DFT results

Calculations on Co2Pd9Au intermetallic [P4/mmm, No. 123] with r²SCAN yield a plasma frequency of 5.56 eV, a rms Fermi velocity of 4.38 ×10⁵ m/s, a resistivity times mean free path of 9.01 ×10⁻¹⁶ Ω m², a lowest plasma frequency of 4.94 eV, a highest plasma frequency of 5.84 eV and a resistivity times mean free path along best axis of 7.83 ×10⁻¹⁶ Ω m².
Calculations on TaWMo2 intermetallic [Fm-3m, No. 225] with r²SCAN yield an elastic constant (C11) of 480 GPa, an elastic constant (C12) of 165 GPa and an elastic constant (C44) of 98.7 GPa.
Calculations on C5H9NO4 [Ibam, No. 72] with r2SCAN+rVV10 yield an electrons per atom (filled shells, N 2p) of 4.2 and a band centre from the valence band top (filled shells, N 2p) of -6.74 eV.
With r2SCAN + spin-orbit coupling, we obtain for Ge2Li4N6Sr3 [C2/m, No. 12] a valence spin splitting of 0.00 meV, a valence spin splitting coefficient α of 0.00 eV Å, a conduction spin splitting of 0.00 meV and a conduction spin splitting coefficient α of 0.00 eV Å.
With r²SCAN, we obtain for trichromium silicide [Pm-3n, No. 223] a unscreened plasma energy of free electrons of 4.21 eV, a lowest plasmon of 22.25 eV, a sunlight absorbed by an opaque piece of 38 %, a daylight through a 10 nm film of 12 % and a mean interband ε2 from 800 to 2500 nm of 39.
With HSE, we obtain for sodium neptunium hafnium nitride (Na2NpHfN4) [P2/m, No. 10] a computed band gap of 2.01 eV.
Calculations on silver zinc scandium fluoride (Ag2ZnScF7) [Imm2, No. 44] with r2SCAN shifted to the HSE06 gap yield a refractive index at long wavelengths of 1.58, an electronic permittivity of 2.48, a refractive index at 589 nm of 1.59, a birefringence at long wavelengths of 0.010, a birefringence at 589 nm of 0.010 and a Abbe number of 60.
Calculations on barium zinc fluoride (Ba4Zn6F19) [I23, No. 197] with r²SCAN yield a plasma frequency of 1.98 eV, a rms Fermi velocity of 5.71 ×10⁵ m/s and a resistivity times mean free path of 71.9 ×10⁻¹⁶ Ω m².